Computed values

r2SCAN run on Ni5Pt4 (#12) finished: sizes of spin moments (with spin-orbit coupling, Ni) = 0.90 μB, sizes of spin moments (with spin-orbit coupling, Pt) = 0.38 μB, net spin moment (with spin-orbit coupling) = 5.63 μB per formula unit